DFT results

| Formula | Case | Method | Remark | Intensity-weighted mean harmonic frequency [cm⁻¹] |
|---|---|---|---|---|
| low-cristobalite SiO2(101) (single-silanol coverage: 4.9 nm⁻²) | band of the Si-O stretch of OH bonded to Si (mixed with the motion of the slab's own bonds; bend of OH bonded to Si; the higher in wavenumber of 2 such; 4 modes per cell) at the reacting site after the step Zn-O-H* + HfCl4 → Zn-O-HfCl3* + HCl (earlier: ZnMe2 binds at O-H and loses Me as CH4, then H2O replaces the grafted group's Me with OH, releasing CH4), 1.6 nm² cell | GGA-PBEsol | such values missed their lab check in r2SCAN+rVV10; the product may have lower forms | 934 |